Computed values

At the ωB97M-V/SMD//B3LYP-D4 with 12 explicit outer waters level, the binding of C2H5NO2 to [Zr(C2H4NO2)(OH)3(H2O)] in water to give [Zr(C2H4NO2)2(OH)2(H2O)2] (ligand, in any protonation state: glycinate) (remark: not checked against measurements, and ωB97M-V/SMD's mean absolute error on binding constants is 1.8 log units) shows a log10 equilibrium constant (25 °C) of 5.2 and a ΔG°_rxn(25 °C) of -29.6 kJ/mol. At the r2SCAN-D4/SMD//B3LYP-D4 with no outer waters level, the aqueous equilibrium [MoO3(OH)]⁻ + C2H5NO2 ⇌ [MoO3(C2H4NO2)(H2O)]⁻ (ligand, in any protonation state: glycinate) (remark: not checked against measurements, and ωB97M-V/SMD's mean absolute error on binding constants is 8.1 log units) shows a log10 equilibrium constant (25 °C) of -1.6. According to ωB97M-V/SMD//B3LYP-D4 with 12 explicit outer waters, the aqueous-phase complexation reaction Sn(OH)4(H2O)2 + C2H8O7P2 ⇌ Sn(C2H6O7P2)(OH)2(H2O)2 + 2 H2O (ligand, in any protonation state: 1-hydroxyethane-1,1-diphosphonate) (remark: not checked against measurements, and ωB97M-V/SMD's mean absolute error on binding constants is 1.8 log units) has a log10 equilibrium constant (25 °C) of 5.9 and a ΔG°_rxn(25 °C) of -33.8 kJ/mol. At the ωB97M-V/SMD//B3LYP-D4 with 12 explicit outer waters plus a DLPNO-CCSD(T) correction found without them level, the aqueous equilibrium [NbO(OH)4(H2O)]⁻ + C2H4O2 ⇌ [NbO(C2H3O2)(OH)3(H2O)]⁻ + H2O (ligand, in any protonation state: acetate) (remark: not checked against measurements, and ωB97M-V/SMD's mean absolute error on binding constants is 1.8 log units) shows a log10 equilibrium constant (25 °C) of 4.8.